DFT results

| compound | space group | system | theory | remark | result |
|---|---|---|---|---|---|
| HfV3C2N2 | P3m1 | - | MACE-MPA-0 (machine-learned potential) | - | lowest zone-centre optic mode frequency (negative when imaginary) 43.20 cm^-1 |
| tetragonal MgO4SrZn2 | No. 121 | - | GGA-PBEsol | - | lowest zone-centre optic mode frequency (negative when imaginary) 120.0 cm^-1; average high-frequency dielectric constant 4.442; directionally averaged long-wavelength refractive index 2.108 |
| Ca2PbTe3 | P-3m1 | - | PET-OMAD-S (machine-learned potential) | - | lowest zone-centre optic mode frequency (negative when imaginary) 48.98 cm^-1; mean phonon thermal conductivity κph at a temperature of 300 K 1.834 W/(m·K); lattice contribution to the thermal conductivity normal to the c axis at room temperature 1.951 W/(m·K); lattice thermal conductivity parallel to c (300 K) 1.601 W/(m·K); isotopically pure lattice thermal conductivity κ_pure at room temperature, averaged over x, y and z 1.851 W/(m·K) |
| tetragonal BaO3Pb | No. 140 | +2% equibiaxial strain in (100) | MACE-MPA-0 (machine-learned potential) | - | lowest zone-centre optic mode frequency (negative when imaginary) -37.28 cm^-1 |
| tetragonal Hg2MgS4Zn | No. 121 | in the MgCdHg2S4 lattice | HISS | - | lowest zone-centre optic mode frequency (negative when imaginary) 38.34 cm^-1 |
| Ca2AuGa3 | Cm | - | HSE | - | lowest zone-centre optic mode frequency (negative when imaginary) 64.22 cm^-1 |
| trigonal ordered TiS0.25Te1.75 | No. 156 | - | r²SCAN+rVV10 | - | lowest zone-centre optic mode frequency (negative when imaginary) 12.80 cm^-1 |
| hexagonal AsCa2Cu2N | No. 187 | - | GGA-PBEsol | - | lowest zone-centre optic mode frequency (negative when imaginary) -166.4 cm^-1 |
| 2H-Si | - | [1-100], [0001] shear strain component = +3% | LDA | - | lowest zone-centre optic mode frequency (negative when imaginary) 93.78 cm^-1 |
| tetragonal GeInMn2 | No. 123 | - | PET-OMat-S (machine-learned potential) | - | lowest zone-centre optic mode frequency (negative when imaginary) 83.21 cm^-1 |
| tetragonal O3SrTi | No. 140 | [110], [001] shear strain component = +3.6% | rigid-ion Morse (force field) | doubtful | lowest zone-centre optic mode frequency (negative when imaginary) 108.2 cm^-1 |
| orthorhombic Fe5Ir | No. 65 | - | r²SCAN | - | lowest zone-centre optic mode frequency (negative when imaginary) 146.4 cm^-1 |
| tetragonal Ca4GeS5 | No. 79 | - | GGA-PBEsol | - | lowest zone-centre optic mode frequency (negative when imaginary) 80.33 cm^-1; average high-frequency dielectric constant 6.581; directionally averaged long-wavelength refractive index 2.565; birefringence (ne − no) 0.095 |
| wurtzite GaP | No. 186 | -1.5% equibiaxial strain in (10-10) | GGA-PBEsol | - | lowest zone-centre optic mode frequency (negative when imaginary) 69.65 cm^-1 |
| cubic Ag3Cu | No. 221 | - | PET-OMAD-S (machine-learned potential) | - | lowest zone-centre optic mode frequency (negative when imaginary) 114.8 cm^-1 |
| triclinic F6Rb3Zn | No. 2 | in the K3ZnF6 lattice | PET-MAD-S 1.6 (machine-learned potential) | - | lowest zone-centre optic mode frequency (negative when imaginary) 61.15 cm^-1 |